Computed values

- MgF2(100)/BaZrN2(001): r2SCAN+rVV10 with HSE06 band edges hole barrier from MgF2 into BaZrN2 -8.57 eV, electron barrier from BaZrN2 into MgF2 -0.917 eV